Within RPA, on RPBE's structures, Rh$_{2}$InPb$_{3}$ (001) (Fmm2, no. 42) (sites: 2) is found to have an adsorption energy of CO in the RPA of -0.88 eV.
L10 TiGa (110) (sites: 2) was studied in RPA, on RPBE's structures, where its adsorption energy of CO in the RPA equals -1.14 eV.